Simulation summary

| Crystal | Symmetry | System | Theory | Remark | Result |
|---|---|---|---|---|---|
| amorphous HfO2 with 6.7×10¹⁴ OH/cm² | - | reaction [C2H3O2]* + HfCp(NMe2)3 → NMe2* + [C2H3O2]Hf(C5H5)(NMe2)2* (HfCp(NMe2)3 = (cyclopentadienyl)tris(dimethylamido)hafnium) at a full inhibitor layer of acetic acid (bound by AcOH + OH* → C2H3O2* + H2O; 6.7 per nm²), less one molecule per cell,, in-plane cell area 1.19 nm², pressure of the gas 10 Pa | transition-state theory on ωB97M-V//r²SCAN+rVV10 | not checked against measurements; one patch of a glass that a learned potential made; the product can fall back, so it assumes a further step that takes 1 s; with estimated vibrations | base-10 logarithm of the per-site net rate in s⁻¹ at 150 °C, assuming no competing reactions -30.0; base-10 logarithm of the per-site net rate in s⁻¹ at 250 °C, assuming no competing reactions -28.1; base-10 logarithm of the per-site net rate in s⁻¹ at 350 °C, assuming no competing reactions -26.9 |
| gas-phase electron-impact dissociative ionization ZrO(OH) + e⁻ → O⁺ + Zr(OH) + 2e⁻ | - | - | CCSD(T)//ωB97X-D3(BJ) | not checked against measurements | thermochemical onset at 0 K 21.15 eV |
| reaction NiSi(s) + SiH4(g) → NiSi2(s) + 2 H2(g) | - | - | rev-vdW-DF2 | not checked against measurements | electronic energy of reaction -0.23 eV; thermodynamic driving force as ΔG of reaction at 200 °C, each gas at 1 bar -0.75 eV; thermodynamic driving force as ΔG of reaction at 300 °C, each gas at 1 bar -0.85 eV; thermodynamic driving force as ΔG of reaction at 400 °C, each gas at 1 bar -0.95 eV |
| (100) slab in vacuum with 6 cation layers cleaved from bulk rock-salt MgO (space group Fm-3m) | - | clean surface | r²SCAN+rVV10 | this method missed its lab check | relative change in interlayer spacing from the bulk value for cation layers 1 and 2 (layer 1 at the surface, mean of the two faces) -1.1 %; relative change in interlayer spacing from the bulk value for cation layers 2 and 3 (layer 1 at the surface, mean of the two faces) 0.2 %; relative change in interlayer spacing from the bulk value for cation layers 3 and 4 (layer 1 at the surface, mean of the two faces) -0.1 % |
| freestanding (101)-oriented rutile SnO2 (P42/mnm) film 7 cation layers thick | - | clean surface | r²SCAN+rVV10 | not checked against measurements; the k-mesh can miss a band edge | depth of the bulk conduction band minimum below the mean vacuum level of the two faces 6.01 eV |
| the gas-phase dissociative ionization e⁻ + ZrCl4 → ZrCl3 + Cl⁺ + 2 e⁻ | - | - | B2GP-PLYP-D3(BJ)//ωB97X-D3(BJ) | not checked against measurements | thermochemical onset at 0 K 17.82 eV |
| H-terminated Si(110) (one H per top Si atom) with 2.4 HF per nm² adsorbed | - | 1.25 nm² surface cell | r²SCAN+rVV10 | a rebuilt layer, which a real surface needn't reach; from a provisional projection | ICOHP_avg,before of retained Si–Si back bonds for surface Si that ends up bonded to 1 added H -5.55 eV; average back-bond ICOHP to Si after surface modification (unbroken bonds, surface Si with 1 added H) -5.58 eV |
| hydroxylated (101) surface of α-cristobalite SiO2, 4.9 OH nm⁻², all single silanols | - | reaction O-H* + PO(OMe)3 → O-PO(OMe)2* + MeOH (first ligand exchange), 1.63 nm² surface cell | ωB97M-V//r²SCAN+rVV10 | r2SCAN+rVV10 missed its lab check on barriers | activation barrier from the adsorbed state 2.01 eV; energy of the transition state above the separated reactants 0.82 eV; backward barrier from the adsorbed products 1.94 eV |
| reaction NbBr5(g) + 2 SiCl4(g) + 13/2 H2(g) → NbSi2(s) + 5 HBr(g) + 8 HCl(g) | - | - | rev-vdW-DF2 | this method missed its lab check, putting depositions too far uphill | electronic energy of reaction 7.93 eV; thermodynamic driving force as ΔG of reaction at 200 °C, each gas at 1 bar 5.21 eV; thermodynamic driving force as ΔG of reaction at 300 °C, each gas at 1 bar 4.65 eV; thermodynamic driving force as ΔG of reaction at 400 °C, each gas at 1 bar 4.10 eV |
| polar orthorhombic (Pca21) Hf0.5Zr0.5O2 with Al on 6.25% of the cation sites and compensating vacancies on 1.56% of the O sites | - | coherent with the (111) plane of the polar phase at +1% biaxial strain, in its own most stable orientation, one SQS supercell (Hf15Zr15Al2O63) | r²SCAN | not checked against measurements | energy relative to the polar o-phase (Pca2_1) film 0.0 meV per formula unit |
| SiBr3I/C49-TiSi2(021) (Si-terminated, a < c < b) | - | - | detailed balance with unit sticking on r²SCAN+rVV10//rev-vdW-DF2 | the same calculation in rev-vdW-DF2 missed its lab check on binding energies | base-10 logarithm of the desorption rate constant in s⁻¹ at 200 °C 12.3; base-10 logarithm of the desorption rate constant in s⁻¹ at 300 °C 13.0; base-10 logarithm of the desorption rate constant in s⁻¹ at 400 °C 13.5 |
| ion-pair production in the gas phase (e + SiCl2(NCO) → SiCl2⁺ + NCO⁻ + e) | - | - | CCSD(T)//ωB97X-D3(BJ) | not checked against measurements | thermochemical onset at 0 K 9.18 eV |
| NbAl3 | No. 139 | O in an interstitial position (O(i)), ground-state configuration, O adjacent to 5 Al and 1 Nb, for H2O reacting to give dissolved O and free H2 | r²SCAN | not checked against measurements | dissolution energy neglecting zero-point vibrations 0.92 eV; dissolution energy including zero-point vibrational energy 0.67 eV |
| wurtzite CoO(0001) with 5.7 bridging OH per nm² (a model of cobalt's native oxide) | - | reaction O-H* + HfCp(OMe)3 → O-Hf(OMe)3* + CpH (HfCp(OMe)3 = (cyclopentadienyl)trimethoxohafnium), 1.40 nm² cell | r²SCAN+rVV10 | this method missed its lab check on barriers; includes a rearrangement of the surface; other bonds change too | E_a from the adsorbed state 0.71 eV |
| gaseous BMe(NSi2H6) | - | name: (disilylamido)(methyl)boron | ωB97M-V//ωB97X-D3(BJ) | not checked against measurements | adiabatic ionization potential 5.31 eV |
| pair of neutral S and Cr atoms in vacuum | - | lowest-energy electronic solution found, head-on encounter, energy as E_CM | scalar-relativistic CCSD(T) | not checked against measurements | minimum interatomic separation R_min in a collision at 1 eV 1.606 Å; minimum interatomic separation R_min in a collision at 3 eV 1.530 Å; minimum interatomic separation R_min in a collision at 10 eV 1.374 Å; minimum interatomic separation R_min in a collision at 30 eV 1.167 Å; minimum interatomic separation R_min in a collision at 100 eV 0.908 Å; minimum interatomic separation R_min in a collision at 300 eV 0.694 Å |
| beta-Si3N4 | No. 176 | O in an interstitial position (O(i)), in the lowest-energy configuration along its migration path | GGA-PBEsol | not checked against measurements | defect relaxation volume for q = 0 2.5 Å^3 |
| H interstitial in amorphous In-Ga-O (In:Ga = 1:2) | - | 180-atom supercell, sample 6, E_F at the CBM, referenced to ½H2 | HSE06 (relaxed in HSE06) | a learned potential made the glass; the activation energy is too high, to judge by measurements | ΔE_f(min) + ΔE_m(long-range) for charge state +1 0.55 eV |
| the aqueous oxidation of the Si-H bond of Si(SiH3)(OH)2-H (a cluster model of silicon) by HO2⁻ | - | 3 further explicit waters, etchant at 1 mol/L, multistep oxidation | DLPNO-CCSD(T)/CBS//B3LYP-D4 plus ωB97M-V/SMD solvation | this method missed its lab check | ΔG_RC relative to isolated reactants (T = 25 °C) -15.5 kJ mol⁻¹; Gibbs free energy of the first transition state (Si-O bond formation) relative to the separated reactants at 25 °C 19.0 kJ mol⁻¹; G(adduct intermediate) − G(separated reactants) at 25 °C -2.8 kJ mol⁻¹; TS2 free energy relative to the sum of the isolated reactants (H-O forms as Si-H and O-O break with H transfer, T = 25 °C) 34.8 kJ mol⁻¹; ΔG of the product complex vs. separated reactants (25 °C) -470.2 kJ mol⁻¹ |
| gaseous RuO2I2 | - | name: diiododioxoruthenium | binary-encounter-Bethe (BEB) theory on Hartree-Fock orbitals with an ωB97M-V threshold | not checked against measurements; its ionization threshold is unsure; Hartree-Fock's electronic state may differ from DFT's | total ionization cross section at an incident electron energy of 10 eV 0.0949 Å²; total ionization cross section at an incident electron energy of 12 eV 0.965 Å²; total ionization cross section at an incident electron energy of 15 eV 3.11 Å²; total ionization cross section at an incident electron energy of 20 eV 6.63 Å²; total ionization cross section at an incident electron energy of 30 eV 11.3 Å²; total ionization cross section at an incident electron energy of 50 eV 14.9 Å² |
| 4H-SiC | - | Ta on the Si site (Ta(Si)), 1×10²⁰ cm⁻³ defects of charge +1 on quasi-cubic Si sites of the 4H lattice, mean over crystal directions, ignoring scattering by free carriers | HSE06 (partly with r²SCAN force constants) + T-matrix and Boltzmann transport | the same calculation in r2SCAN missed its lab check on dopants that give free carriers; the defect's scattering is probably a little low; from a small supercell, whose images affect the defect strongly | lattice thermal conductivity κ_L at 300 K for a boundary mean free path of 20 nm 25.9 W m-1 K-1; lattice thermal conductivity κ_L at 300 K for a boundary mean free path of 100 nm 53.6 W m-1 K-1; lattice thermal conductivity κ_L at 300 K for a boundary mean free path of 1000 nm 80.4 W m-1 K-1 |
| gas-phase dissociative ionization e⁻ + Hmmp → CH3OCH2C(CH3)OH⁺ + CH3 + 2 e⁻ | - | parent molecule: 1-methoxy-2-methyl-2-propanol | PBE0-D3(BJ)//ωB97X-D3(BJ) | - | thermochemical onset at 0 K 9.39 eV |
| an O vacancy holding one H in amorphous In-Ga oxide (In:Ga = 1:1) | - | mean over sites | r²SCAN + transition-state theory | a learned potential made the glass; not checked against measurements; in r2SCAN it would probably ionise first at some sites | log10 k_hop(100 °C) in s⁻¹, minimum-E_a H migration between metal cations, defect charge +1 -7.5; log10 k_hop(250 °C) in s⁻¹, minimum-E_a H migration between metal cations, defect charge +1 -1.5; log10 k_hop(400 °C) in s⁻¹, minimum-E_a H migration between metal cations, defect charge +1 1.3 |
| BOC(CH3)(CHC(CH3)(O)) adsorbed on the Rh(111) surface | - | - | r²SCAN+rVV10//rev-vdW-DF2 | the same calculation in rev-vdW-DF2 missed its lab check; the slab's lower magnetic state isn't used | formation energy relative to BH3(g), H2O(g), CH4(g) and H2(g) 2.04 eV |